DFT results

Hf3Mn2In (space group Cmmm, No. 65)
functional: MACE-MPA-0 (machine-learned potential)
remark: without LO-TO splitting
highest zone-center phonon: 188 cm⁻¹